Calculated properties

Si30C10O55H30 model of organosilicate glass (SiCOH) with a methyl-to-silicon ratio of 1:3, reaction Si-CH3 + HF → Si-F + CH4 of one molecule with one Si-CH3 bond, in the product state for a single 1.83 Å bond selected for its low transition-state energy, attacked Si coordinated by 3 O and 1 C, leaving C by 3 H and 1 Si at 109°, 111° and 113° to that bond by r²SCAN+rVV10 (remark: the glass is a bond-switching model) → d(Si–F) between the attacked atom and the F from the molecule 1.58 Å
Si52N56H16 model of Si-rich a-SiN:H with 13% hydrogen content, reaction Si-H + HF → Si-F + H2 of one molecule with one Si-H bond, at one 1.49 Å bond picked for a low product, with the attacked Si bonded to 1 H and 3 N, and the leaving H to 1 Si, in the product by r²SCAN+rVV10 (remark: the glass is a bond-switching model) → d(Si–F) between the attacked atom and the F from the molecule 1.62 Å
hydrogenated a-SiCN containing 39 atom % H (Si36N22C28H54 supercell), reaction Si-H + HF → Si-F + H2 of one molecule with one Si-H bond, at one 1.49 Å bond picked as typical, with the attacked Si bonded to 1 H and 3 C, and the leaving H to 1 Si, in the product by r²SCAN+rVV10 (remark: the glass is a bond-switching model) → d(Si–F) between the attacked atom and the F from the molecule 1.62 Å